{"formula": "HgZn2S2Se", "sg": "P3m1", "case": "(11-20) surface, 9.9 Å film", "xc": "HSE06 hybrid DFT", "specific surface energy [J/m2]": 0.29}
{"formula": "monoclinic ordered Cd0.6Zn0.4S(100) surface", "sg": "C2, no. 5", "case": "17.9 Å thick film", "xc": "PET-OMat-S+D3(BJ) (machine-learned potential)", "specific surface energy [J/m2]": 0.97}